- Nb5Ir7 [Pmm2], Va_Ir (q = 0) (site 3 of 5), 24 atoms per supercell: GGA-PBEsol density of states within about 0.4 eV of the Fermi level 0.853 states/eV per atom
- RbO4I [I41/a]: HSE06 hybrid DFT (remark: doubtful: two programs disagree under PBEsol) theoretical band gap 4.72 eV
- iron thioindate [I-42m], Va_Fe (q = 0), supercell size: 35 atoms, reference: pure elements: PET-OMat-S (machine-learned potential) defect formation energy 1.15 eV
- NaLiPb2S3 [Cm]: HSE06 hybrid DFT mean distance from Na to its 4 nearest neighbours 2.696 Å, mean distance from Li to its 4 nearest neighbours 2.551 Å
- Pd5In [R32], Ag_Pd (next to 2 In and 10 Pd), site fraction 1/20: GGA-PBEsol substitution energy 0.13 eV
- orthorhombic Cu3AsS4, Fe_Cu (site 1 of 2), site fraction 1/12: GGA-PBEsol (remark: doubtful: the moment doesn't fit the electron count, so bands are partly filled on this k-mesh) density of states within about 0.4 eV of the Fermi level 0.336 states/eV per atom, spin polarisation near the Fermi level -4.06 %, net spin moment of the cell 2.816 μB, largest spin moment on one atom 2.505 μB
- ZrNbSb [Pnma], (100) surface plane, d_slab = 7.3 Å: optB88-vdW (remark: doubtful: it includes the strain energy of another functional's geometry) surface energy 2.14 J/m²
- Rb2NaHoF6 [I4/m], Y_Ho, site fraction 1/4: GGA-PBEsol lattice constant a 6.213 Å, lattice constant c 8.921 Å, mean distance from the doped site to its 6 nearest neighbours 2.158 Å, change in volume per atom -0.013 %
- epsilon-gallium(II) selenide, Li_Se (site 1 of 2), site fraction 1/16: PBEsol+D3(BJ) (remark: doubtful: the moment doesn't fit the electron count, so bands are partly filled on this k-mesh) theoretical gap between filled and empty levels 0.000 eV
- TaMn2Ge [Fm-3m], (110) surface, 10.4 Å film: r2SCAN+rVV10 density of states within about 0.2 eV of the Fermi level 0.496 states/eV per atom, spin polarisation near the Fermi level -7.97 %, largest spin moment on one atom 3.635 μB
- Sc3Zr3MnBi2 [P-62m]: r2SCAN meta-GGA volume 23.5 Å³ per atom
- MnPd4Al5 [P4/mmm], (110) surface plane, d_slab = 8.5 Å: r2SCAN meta-GGA density of states within about 0.2 eV of the Fermi level 0.397 states/eV per atom, largest spin moment on one atom 3.864 μB